Simulation summary

Q: What does optB86b-vdW give for Pt2Ga3 (P-3m1)?
A: The magnetic moment per atom is 0.00 μ_B/atom.

Q: What does r2SCAN meta-GGA give for YCoNi2B2 (Cmmm)?
A: The magnetic moment per atom is 0.00 μ_B/atom.